Simulation summary

compound; space group; method; result
BiV₅O₁₀; C2/m; r²SCAN+U; total ms (with SOC) 6.99 μB per formula unit
BaAu₃Si; R3m; DFT (r2SCAN); N(EF) including spin-orbit coupling 0.29 per eV per atom
Sc₃TiCu₄; P4/mmm; DFT (r2SCAN); "mean Sc Bader volume 11.5 Å3; mean Ti Bader volume 11.7 Å3; mean Cu Bader volume 21.0 Å3"
GdAuIn; P6̄2m; DFT (r2SCAN); "logarithmic derivative of the magnetic moment with respect to volume 0.05; bulk modulus (K) 90.1 GPa"